Crystal	Space group	Case	Theory	Remark	Result
Hf$_{2}$VIn	No. 123	-	DFT-HSE06	-	electronic density of states near the Fermi level (within about 0.4 eV) 0.743 states/eV per atom
AgAu$_{2}$InSb$_{2}$	No. 115	neutral indium monovacancy, 24-atom cell	DFT-r2SCAN	-	electronic density of states near the Fermi level (within about 0.4 eV) 0.354 states/eV per atom
Sn$_{2}$Si$_{6}$C$_{7}$Ge	No. 8	-	DFT-PBEsol	-	electronic density of states near the Fermi level (within about 0.4 eV) 0.086 states/eV per atom
TiTaNb$_{6}$	No. 38	zirconium at the niobium position (site 2 of 4), 1 in 24	DFT-PBEsol	-	electronic density of states near the Fermi level (within about 0.4 eV) 1.435 states/eV per atom
YSc5P6	C2/m	-	DFT-r2SCAN	-	electronic density of states near the Fermi level (within about 0.4 eV) 0.110 states/eV per atom
TaMo$_{2}$CN$_{2}$	No. 187	neutral tantalum monovacancy, 24-atom cell	rMS-RPBEl	-	electronic density of states near the Fermi level (within about 0.4 eV) 0.308 states/eV per atom
Mn$_{5}$Al$_{8}$	No. 160	nickel at the aluminum position (next to 8 Al and 4 Mn), 1 in 16	DFT-r2SCAN	doubtful: the cell isn't fully relaxed	electronic density of states near the Fermi level (within about 0.4 eV) 0.472 states/eV per atom; degree of spin polarisation around E$_{F}$ -29.09 %; total magnetization of the cell 29.06 Bohr magnetons; largest on-site spin moment 3.518 Bohr magnetons
Zr3Fe2Cu2P4	P-3m1	-	DFT-r2SCAN	-	electronic density of states near the Fermi level (within about 0.4 eV) 0.449 states/eV per atom
Ba$_{2}$Ag	No. 157	neutral barium monovacancy (11-fold site), 27-atom cell	DFT-r2SCAN	-	electronic density of states near the Fermi level (within about 0.4 eV) 1.022 states/eV per atom
Zr2TiMoC4	R3m	-	DFT-HSE06	-	electronic density of states near the Fermi level (within about 0.4 eV) 0.191 states/eV per atom
Ca$_{2}$MgAu$_{4}$Ga$_{3}$	No. 115	-	r2SCAN+SOC	-	electronic density of states near the Fermi level (within about 0.4 eV) 0.420 states/eV per atom
PdZn$_{3}$	No. 12	neutral zinc monovacancy (site 3 of 3), 32-atom cell	HISS	-	electronic density of states near the Fermi level (within about 0.4 eV) 0.249 states/eV per atom
TiPt$_{6}$Ga	No. 123	neutral platinum monovacancy (next to 4 Ga and 8 Pt), 32-atom cell	HLE17	-	electronic density of states near the Fermi level (within about 0.4 eV) 0.522 states/eV per atom
Ru$_{2}$B$_{3}$	No. 194	oxygen at the boron position (6-fold site), 1 in 24	DFT-PBEsol	-	electronic density of states near the Fermi level (within about 0.4 eV) 0.370 states/eV per atom
CuAl7	P1	neutral C interstitial, 32-atom cell	MS1	-	electronic density of states near the Fermi level (within about 0.4 eV) 0.351 states/eV per atom
Ti$_{4}$Nb$_{2}$CN$_{5}$	No. 12	oxygen at the nitrogen position (site 3 of 3), 1 in 15	DFT-r2SCAN	-	electronic density of states near the Fermi level (within about 0.4 eV) 0.397 states/eV per atom